DFT results

At the HSE level, AsSc₅Se₅(1 0 0) [C2/m, No. 12] (17.1 Å thick) shows a work function of 3.55 eV.
At the GGA-PBEsol level, a (101) surface slab of Ta₅W₄Zn (approx. thickness: 13 Å, orientation: {510} (parent cubic basis), substitution: V for outermost Ta) shows a work function of 3.97 eV.
According to GGA-PBEsol, a (010) surface slab of Au₅Cu (~8 Å thick ({11-20} of the parent hexagonal lattice), outermost Au replaced by Pd) has a work function of 4.98 eV.
According to mBEEF, a neutral S vacancy (next to 2 Ta and 1 Zr) in a sheet of S₆TaZr₂ (supercell size: 27 atoms) has a work function of 5.48 eV.
At the HISS level, Ta₃Te₄(0001) [P6₃/m, No. 176] (7.1 Å thick) shows a work function of 4.91 eV.
According to HSE, Pd₂SiY(101̄0) [P6₃/mmc, No. 194] (14.7 Å thick) has a work function of 3.50 eV.
According to r²SCAN, Cr₂W(0 0 1) [I4/mmm, No. 139] (8.8 Å thick) (remark: doubtful) has a work function of 4.06 eV.
According to GGA-PBEsol, the (001) surface of NbMo2 [I4/mmm] (9.5 Å film) has a work function of 3.97 eV.
According to r²SCAN, PtRu₆(1 0 0) [C2/m, No. 12] (4.4 Å thick) has a work function of 4.64 eV.
At the GGA-PBEsol level, Mn₇Zr₆(101̄1) [R3̄m, No. 166] (12.5 Å thick) shows a work function of 3.48 eV.
At the r²SCAN level, GaSn₂Zr₅(1 0 1) [I4/mcm, No. 140] (12.2 Å thick) shows a work function of 3.56 eV.
According to DFT-LDA, Al₂Mo₃W₃(101̄0) [R32, No. 155] (6.0 Å thick) has a work function of 4.23 eV.